Task: estimate the r2SCAN+rVV10 result for ClF3 adsorbed on W(110), with half a layer of O in threefold hollows (2×1) (coverage 0.88 per nm², reacted: split into Cl (on W) and 3 × F (on W), 3 Cl-F bonds opened).
Answer: shortest Cl-W bond length between adsorbate and surface 2.47 Å and shortest F-W bond length between adsorbate and surface 2.06 Å

Q: What does r2SCAN meta-GGA give for vacancy-mediated migration of La in cubic CoSi2 [Fm-3m] (substituting for Si, as a complex with a vacant Si site) (remark: a structure wasn't relaxed in its final electronic state)?
A: The net Bader charge of the La atom in the transition state is 1.27 e, the magnetic moment of La at the transition state is 0 Bohr magnetons, the saddle-point relaxation volume is 13.8 Å^3, the minimum La-Co distance at the transition state is 2.68 Å and the minimum La-Si distance at the transition state is 2.78 Å.

Q: What does r2SCAN meta-GGA give for an O atom (bonded to 3 In and 1 Ga at 2.05 to 2.28 Å) in amorphous In-Ga-Zn oxide (In:Ga:Zn = 3:1:1) (defect-free, quenched sample 7) (remark: such values missed their lab check; a learned potential made the glass)?
A: The ¹⁷O NMR quadrupolar coupling parameter C_Q is -1.99 MHz and the EFG asymmetry parameter η is 0.69.

Task: estimate the DFT-LDA result for Ga-doped antipolar orthorhombic Pbca Hf0.5Zr0.5O2 with 12.5% Ga on the cation sites and 3.12% charge-compensating O vacancies on the O sites (lattice-matched to the polar phase's (111) plane under -2% biaxial strain, own minimum-energy orientation, cation disorder from a single Hf14Zr14Ga4O62 SQS) (remark: not checked against measurements; the monoclinic phase is strongly distorted).
Answer: ΔE relative to the m-phase film 8.0 meV per formula unit